formula & case & theory & remark & result \\
\hline
dimer-reconstructed Si(100)-(2×1) surface with each dimer atom capped by one H & etch step (*Si)2(*SiH)SiH + HF(g) + HF(g) → (*Si)2(*SiH)SiF + HF(g) + H2(g) (HF replacing H, with a second HF as the proton's relay), 1.18 nm² supercell & RPBE//r²SCAN+rVV10 & r2SCAN+rVV10 missed its lab check on barriers & intrinsic barrier from the adsorbed state 1.20 eV; transition state energy with respect to the separated reactants 1.18 eV; transition-state energy relative to the adsorbed products 2.06 eV \\
methylated amorphous SiO2 (a model of SiOCH), with 2.8 Si-CH3 and 1.4 OH per nm² & reaction O-H* + SiH2(NEt2)2 → O-SiH2(NEt2)* + HNEt2 (SiH2(NEt2)2 = bis(diethylamino)silane), 1.45 nm² cell & r²SCAN+rVV10 & this method missed its lab check on barriers; a higher saddle may lie on the way; one patch of a glass that a learned potential made; the slab may have a lower form & transition-state energy relative to the adsorbed state 0.44 eV; E$_{TS}$ relative to the separated reactants -0.59 eV \\
TiN(111) with a full monolayer of O at the next-layer N lattice sites and 1/3 ML H bonded to O & reaction O-H* + HfCp2Cl2 → O-Hf(C5H5)2Cl* + HCl (HfCp2Cl2 = dichlorobis(cyclopentadienyl)hafnium), surface cell area 0.93 nm² & rev-vdW-DF2//r²SCAN+rVV10 & r2SCAN+rVV10 missed its lab check on barriers; a lower path may exist & transition-state energy relative to the adsorbed state 1.51 eV; E$_{TS}$ relative to the separated reactants 0.57 eV \\
otherwise adsorbate-free Si(001)-(2×1) capped by one monolayer of Ge & reaction SiHCl* → Si* + HCl(g) (elimination from an adsorbed fragment; the group's Cl leaves with one of its own H atoms) bridging neighbouring atoms of two dimers in one row (Ge and Ge), 2.36 nm² supercell & HSE06-D3(BJ)//r²SCAN+rVV10 & not checked against measurements; a lower path may exist; the products lie above the transition state; the saddle covers only part of the step & ΔE‡ (from the start of the path) 1.08 eV; overall kinetic barrier for reaction and desorption (largest cumulative climb between any state and a later one) 1.86 eV \\
a-Si$_{3}$N$_{4}$ with an areal density of 4.3 per nm² for NH$_{2}$ and 4.3 per nm² for NH & reaction N-H* + MoCp2H2 → N-MoH2(C5H5)* + CpH (MoCp2H2 = bis(cyclopentadienyl)dihydridomolybdenum), surface cell area 1.16 nm² & r²SCAN+rVV10 & this method missed its lab check on barriers; its edge-sharing tetrahedra may be unusually reactive; one patch of a glass that a learned potential made; the slab has a lower form & transition-state energy relative to the adsorbed state 2.27 eV; E$_{TS}$ relative to the separated reactants 1.40 eV \\
stepped 4H-SiC(0001) surface with bilayer steps, H-terminated except at the reaction site & reaction N2(g) → N2* (addition to dangling bonds; one N atom bonds to each site) at an atom of a step's edge and a top atom bonded to it (bare C and bare Si), 2.62 nm² supercell & ωB97M-V//r²SCAN+rVV10 & r2SCAN+rVV10 missed its lab check on barriers & forward reaction barrier from the adsorbed state 1.55 eV; E$_{TS}$ relative to separated reactants 1.30 eV; reverse barrier 0.21 eV; overall reaction barrier, maximum energy rise from any state to a subsequent state 1.55 eV \\
otherwise clean Ge(001)-2×1 under −1.5% in-plane strain & reaction H* + H* → H2(g) (recombinative desorption) at neighbouring atoms of two dimers in one row (Ge-H and Ge-H), 2.48 nm² supercell & r²SCAN+rVV10 & this method missed its lab check on barriers & activation barrier 1.48 eV; energy barrier of the reverse surface reaction, from adsorbed products 0.56 eV \\
amorphous Al$_{2}$O$_{3}$ surface with an OH density of 7.2 nm⁻² & reaction Si(nBu)(OH)3 → C4H11O3Si* + H* (by O-H scission; Si(nBu)(OH)3 = butyltrihydroxysilane), surface cell area 1.11 nm² & optB88-vdW//r²SCAN+rVV10 & r2SCAN+rVV10 missed its lab check on barriers; crowded by its periodic images; one patch of a glass that a learned potential made; the slab has a lower form & transition-state energy relative to the adsorbed state 0.62 eV; E$_{TS}$ relative to the separated reactants -1.49 eV \\